DFT results

wurtzite GaN (space group P63mc), Ca on Ga's site, charge +1, spin 1, about Cs symmetry, nucleus: Ga with 4 N at 1.93 to 1.95 Å, 3.4 Å from the atom with the most spin, mean of 2 alike by DD-PBE0 on HSE06 geometries (remark: the isotropic part lacks core polarization) → ⁶⁹Ga isotropic hyperfine coupling -7.83 MHz, axial hyperfine coupling constant b of ⁶⁹Ga (with A∥ = a + 2b) 0.27 MHz
β-gallium sesquioxide, Be–Mg complex (Be_Ga–Mg_Ga), charge -1, spin 1/2, on the Ga site with 4 O at a mean 1.84 Å and the Ga site with 6 O at a mean 2.00 Å, about C1 symmetry, nucleus: Ga with 4 O at 1.83 to 1.86 Å, 3.53 Å from the atom with the most spin by DD-PBE0 on HSE06 geometries (remark: the isotropic part lacks core polarization) → ⁶⁹Ga isotropic hyperfine coupling -11.2 MHz, axial hyperfine coupling constant b of ⁶⁹Ga (with A∥ = a + 2b) 0.40 MHz